Simulation summary

Formula & Symmetry & Case & Method & Remark & Result \\
\hline
IGZO & P2/m & complex formed by Sn on the In site and a Ga-site vacancy (SnIn–VGa), Ga and Zn ordered in rows, charge -1, spin 1/2, on the In site with 6 O at a mean 2.19 Å, about C1 symmetry, nucleus: Zn with 4 O at 1.95 to 2.01 Å, 1.98 Å from the atom with the most spin & HSE06 & the isotropic part lacks core polarization & ⁶⁷Zn Fermi contact parameter a -17.5 MHz; axial component (A∥ − A_iso)/2 of the ⁶⁷Zn hyperfine tensor -1.81 MHz \\
clean cubic TaN(100) in a distorted geometry & - & reacted MoF6 (split into F5Mo (on N and Ta) and F (on Ta)), coverage = 0.65/nm2 & r2SCAN on r2SCAN+rVV10 geometries & the thin slab distorts; the surface is metastable, as it has a lower form; other products may be lower & Φ (with adsorbate) 4.72 eV \\
hydrolytic cleavage of the Si-Si bond of SiH2(OH)-Si(SiH3)3 in liquid water (cluster model for Si) & - & direct reaction in pure water with 3 more waters included explicitly, no intermediate adduct & ωB97M-V/SMD//B3LYP-D4 & this method missed its lab check & gas-phase electronic component of the free-energy barrier at 25 °C 158.6 kJ mol⁻¹; continuum solvation component of the Gibbs free energy barrier at 25 °C -116.0 kJ mol⁻¹; contribution of the zero-point energy change to the free energy of activation at 25 °C -6.3 kJ mol⁻¹; thermal enthalpy correction to ΔG‡ (excluding ZPE) at 25 °C 3.9 kJ mol⁻¹; entropic barrier −TΔS‡ at 25 °C 31.3 kJ mol⁻¹ \\
hydroxylated (101) face of α-cristobalite SiO2 with 4.9 OH nm⁻² present as single silanols & - & band of the O-H stretch of weakly hydrogen-bonded OH bonded to Ga and Si (one mode per cell) at the reacting site after the step O-H* + GaMe3 → O-GaMe2* + CH4, 1.6 nm² per periodic cell & PBEsol & such values missed their lab check in r2SCAN+rVV10; the product may have lower forms & harmonic vibrational frequency 3383 cm^-1 \\
adsorbed CH3CH(CH3)OH on Ru(0001) & - & - & rev-vdW-DF2 & this method missed its lab check on binding energies & adsorption Gibbs free energy ΔG_ads(T, p) at T = 200 °C and p = 10 Pa, harmonic approximation 0.31 eV; adsorption Gibbs free energy ΔG_ads(T, p) at T = 300 °C and p = 10 Pa, harmonic approximation 0.56 eV; adsorption Gibbs free energy ΔG_ads(T, p) at T = 400 °C and p = 10 Pa, harmonic approximation 0.80 eV \\
amorphous HfO2 with 6.7 OH/nm² & - & reaction Hf(NO3)4 → Hf(NO3)3* + NO3*, in-plane cell area 1.19 nm² & HSE06-D3(BJ)//r2SCAN+rVV10 & r2SCAN+rVV10 missed its lab check on barriers; a higher saddle may lie on the way; one patch of a glass that a learned potential made & saddle-point energy relative to the isolated reactants -2.28 eV \\
the reaction Ti(CH3CH(CH3)O)3(CH3C(CH3)O)* → Ti(CH3CH(CH3)O)3* + CH3C(CH3)O* on Si-terminated C54-TiSi2(111) & - & - & RPBE//rev-vdW-DF2 & this method puts whole depositions too far uphill & ΔE of reaction with adsorbates at infinite separation -0.49 eV \\
In-Ga-Zn oxide (amorphous, 2:1:3 metal atomic ratio) & - & Ga atom (bonded to 4 O; 2.76 Å from the defect) at an O vacancy (charge +2; the missing O was bonded to 2 In, 1 Ga and 1 Zn; nearest metals In at 2.4 Å, In at 2.5 Å, Zn at 2.6 Å, Ga at 2.8 Å and Zn at 2.9 Å) & HSE06 on r2SCAN geometries & such values missed their lab check; a learned potential made the glass & C_Q (e²qQ/h) of ⁷¹Ga 30.9 MHz \\
copper & Fm-3m & substitutional-interstitial Mo-H pair (Mo on the Cu site), 108-atom host supercell & PBEsol on rescaled r2SCAN geometries & not checked against measurements; only an order of magnitude, with no vibrational entropy & log₁₀ K_pair at 100 °C (dilute-limit equilibrium ratio of pair concentration to the product of isolated-solute concentrations, all per host atom) 3.5; log₁₀ K_pair at 400 °C (dilute-limit equilibrium ratio of pair concentration to the product of isolated-solute concentrations, all per host atom) 2.4 \\
As2Se3 & C2/m & interstitial Cr, with the pure elements as reservoirs & r2SCAN+rVV10 with HSE06 band edges & a lower state may be missing; not checked against measurements & formation energy ΔEf with the Fermi level at the center of the bandgap -0.02 eV; most stable charge state with the Fermi level at midgap 2 e \\
isolated Zr atom on a suspended pristine 1T-TiS2 monolayer & - & at the top of the penetration barrier & r2SCAN+rVV10 & - & out-of-plane distance from the centre plane of the sheet 0.76 Å; Bader effective charge of Zr, positive for electron loss 1.89 e; nearest-neighbor Zr–S distance 2.39 Å; nearest-neighbor Zr–Ti distance 2.61 Å; ΔE_def(sheet) 5.55 eV \\
Sn solute at the Σ5(310)[001] STGB in bcc Mo & - & most favorable segregation site, 1 solute per 0.78 nm² & r2SCAN & - & d_min(Sn-Mo) at the Sn solute 2.71 Å; Sn solute charge from Bader analysis -0.22 e; Voronoi volume of the Sn solute 18.5 Å^3 \\
the gas-phase reaction [Ir(CO)4]2 → 2 Ir(CO)4 & - & - & a collision-limit estimate on ωB97M-V//PBE0-D3(BJ) & not checked against measurements; the dimer is a loose pair & log10 of the upper limit to the high-pressure-limit rate constant (s⁻¹) at 200 °C -1.1; log10 of the upper limit to the high-pressure-limit rate constant (s⁻¹) at 300 °C 2.6; log10 of the upper limit to the high-pressure-limit rate constant (s⁻¹) at 400 °C 5.2 \\
metathesis reaction SiH(CH3)3 + BH3 → SiH2(CH3)2 + BH2CH3 in the gas phase & - & - & transition-state theory with Eckart tunneling on CCSD(T)//ωB97X-D3(BJ) & not checked against measurements & base-10 logarithm of the limiting high-pressure rate constant k∞ in cm³ molecule⁻¹ s⁻¹ at 100 °C -22.0; base-10 logarithm of the limiting high-pressure rate constant k∞ in cm³ molecule⁻¹ s⁻¹ at 200 °C -20.2; base-10 logarithm of the limiting high-pressure rate constant k∞ in cm³ molecule⁻¹ s⁻¹ at 300 °C -19.1; base-10 logarithm of the limiting high-pressure rate constant k∞ in cm³ molecule⁻¹ s⁻¹ at 400 °C -18.2 \\
clean β-Si3N4(0001) slab & - & Zr atom (bonded to 4 Cl, and to 3 N of the surface) of intact adsorbed ZrCl4, coverage = 0.67/nm2 & r2SCAN ΔSCF on r2SCAN+rVV10 geometries & its lab check passed, but had no case like this; the surface is metastable, as it has a lower form; its calibration, in a metal, may not carry over; less sure, as electrons probably drifted into a level that the hole pulls down; less sure for a transition metal in a compound & binding energy Eb of the zirconium 3d5/2 level with respect to the vacuum level of the surface without adsorbates (calibrated to one measured line) 187.57 eV \\
CH2CHCC adsorbed on IrAl(110) exposing both Al and Ir atoms & - & - & optB88-vdW//rev-vdW-DF2 & the same calculation in rev-vdW-DF2 missed its lab check & ΔE_form (ref. CH4(g) and H2(g)) 5.28 eV \\